{"compound": "slab model of the antipolar orthorhombic Pbca ZrO2 (100) surface (free-standing, 6 cation layers)", "system": "indexed using lattice constants 10.1 × 5.3 × 5.1 Å, double-sided O adsorption as peroxo species, +2 O per face per lateral cell of 27 Å²", "method": "HSE06 on r²SCAN+rVV10 geometries", "remark": "not checked against measurements; the k-mesh can miss a band edge", "two-surface average ionization energy (IE) [eV]": 8.77, "mean electron affinity of the two faces [eV]": 4.82, "calculated energy band gap (counting any surface states) [eV]": 4.0}
{"compound": "isolated slab with 6 metal-atom layers built from bulk P21/c Hf0.5Zr0.5O2 in the (010) orientation", "system": "alternating Hf/Zr layers, coverage of 1 HF per 27 Å² surface cell on each side", "method": "r²SCAN+rVV10", "remark": "the same calculation in HSE06 missed its lab check; sensitive to the arrangement of H; the k-mesh can miss a band edge", "depth of the bulk valence band maximum below the average of the two surface vacuum levels [eV]": 7.84}
{"compound": "isolated slab with 3 metal-atom layers built from bulk ferroelectric Pca21 HfO2 in the (001) orientation", "system": "polar c axis, 26 Å² surface cell with 2 H2O adsorbed per face and 1 H⁺ moved from the P+ face to the P− face", "method": "HSE06 on r²SCAN+rVV10 geometries", "remark": "not checked against measurements; sensitive to the arrangement of H; the k-mesh can miss a band edge", "ionisation energy of the positively polarised face [eV]": 6.80, "ionisation energy at the polarisation's negative face [eV]": 6.26, "EA (positive polar face) [eV]": 1.21, "P− surface electron affinity [eV]": 0.67, "calculated energy band gap (counting any surface states) [eV]": 5.6}
{"compound": "freestanding (101)-oriented tetragonal HfO2 (P42/nmc) thin film with a thickness of 6 cation layers", "system": "indices referred to a 3.6 × 3.6 × 5.2 Å cell, clean surfaces, 2 In substituting for Hf and 1 O vacancy per 45 Å² surface cell, dopants in the second cation layer from the surface", "method": "r²SCAN+rVV10", "remark": "not checked against measurements; the doped film is only metastable; the k-mesh can miss a band edge", "depth of the valence band maximum below the vacuum level of the face near the dopants [eV]": 6.24, "ionization energy (IE) on the side opposite the dopants [eV]": 7.16, "electron affinity χ on the dopant side [eV]": 2.45, "electron affinity (E_vac − E_C), far face [eV]": 3.37, "calculated energy band gap (counting any surface states) [eV]": 3.8}
{"compound": "a free-standing (101) film of 6 cation layers cut from rutile (P42/mnm) TiO2", "system": "at +2% biaxial strain, bare", "method": "r²SCAN+rVV10", "remark": "the same calculation in HSE06 missed its lab check; the k-mesh can miss a band edge", "depth of the bulk valence band maximum below the average of the two surface vacuum levels [eV]": 6.79}
{"compound": "free-standing (100) film of 6 cation layers cut from body-centred tetragonal (P42/mnm) ZnO", "system": "clean slab, indexed to a 5.5 × 5.5 × 3.3 Å bulk cell", "method": "r²SCAN+rVV10", "remark": "not checked against measurements; the k-mesh can miss a band edge", "two-surface average ionization energy (IE) [eV]": 5.84, "mean electron affinity of the two faces [eV]": 4.63, "calculated energy band gap (counting any surface states) [eV]": 1.2}
{"compound": "a free-standing (001) film of 6 cation layers cut from polar orthorhombic (Pca21) HfO2", "system": "polar axis c, 1×2 cell, with 2 × (OH⁻ added on the positive face and H⁺ added on the negative face), doped with 1 Mg for Hf and 1 O vacancy per 52 Å² cell, dopants in the outermost cation layer at the polarization's positive face", "method": "r²SCAN+rVV10", "remark": "not checked against measurements; sensitive to the arrangement of H; the k-mesh can miss a band edge", "ionisation energy of the positively polarised face [eV]": 6.46, "ionisation energy at the polarisation's negative face [eV]": 5.62, "EA (positive polar face) [eV]": 2.49, "P− surface electron affinity [eV]": 1.65, "calculated energy band gap (counting any surface states) [eV]": 4.0}
{"compound": "freestanding GaN thin film with (11-20) orientation and 10 cation layers derived from the wurtzite structure (P63mc)", "system": "unpassivated", "method": "r²SCAN+rVV10", "remark": "the same calculation in HSE06 missed its lab check; the k-mesh can miss a band edge", "depth of the bulk valence band maximum below the average of the two surface vacuum levels [eV]": 6.08}